Computed values

Q: What does RPBE give for Ta self-diffusion along the Σ3 (111)[1-10] symmetric tilt grain boundary in bcc Ta (remark: the same calculation in r2SCAN missed its lab check; may depend on the cell's width)?
A: The self-interstitial formation energy in Ta is 1.15 eV.